Calculated properties

r2SCAN+D3(BJ) gives Mg2SbS2 [P6_3/mmc] a mass per unit volume of 3.253 g/cm^3, a mean nearest-neighbour distance of 2.546 Å, a lattice parameter a of 3.928 Å, a lattice parameter c of 17.92 Å and a mean distance between the sulfur site and the 3 closest atoms of 2.352 Å.